Calculated properties

| Compound | Symmetry | Case | Functional | Remark | Electron effective mass m* [m_e] | experiment |
|---|---|---|---|---|---|---|
| ordered Hf0.5Ti0.5SiO4 | I-4m2 | (001) biaxial strain, ε = +1.2% | PBEsol | doubtful | 3.52 | - |
| Al2BiLaO6 | R32 | - | r²SCAN | - | 0.33 | - |
| Cd3SeTe2 | I-4m2 | uniaxial strain ∥ [100]: -1.2% | PBEsol | - | 0.05 | - |
| Hf2ScKO6 | P4/mmm | - | r²SCAN | doubtful | 1.27 | - |
| gallium phosphate | I-4 | - | rSCAN | - | 0.55 | - |
| zinc-blende ZnS | F-43m | +2.4% biaxial strain in the (001) plane | GLLB-SC | - | 0.20 | unstrained ZnS (zincblende, F-43m): electron mass = 0.34 m_e (average mass at zone centre) |
| VNbZnCdO7 | P1 | (001) biaxial strain, ε = -3% | r²SCAN+rVV10 | - | 2.11 | - |
| titanium orthosilicate | P321 | - | PBEsol | - | 2.11 | - |
| Ge2N2O | Cmc21 | (001) biaxial strain, ε = +2% | PBE | - | 0.30 | - |
| berlinite aluminum phosphate | - | - | LDA | - | 0.51 | - |
| In2GeSiO7 | Cm | shear strain of +6.75% between the [001] and [010] directions | PBEsol | - | 0.30 | - |
| ordered Mg0.5Cd0.25Zn0.25O | P4mm | - | PBE | - | 0.24 | - |
| SnBaO2 | P4mm | - | TASK | - | 0.43 | - |
| Al2LuLaO6 | I-42m | (001) in-plane biaxial strain of +2%, no out-of-plane cell relaxation | PBE+D4 | - | 0.69 | - |
| Al3PN2 | Cmc21 | - | LDA | - | 0.38 | - |
| sodium indate | R-3m | (0001) biaxial strain, ε = +0.8% | GLLB-SC | - | 0.37 | - |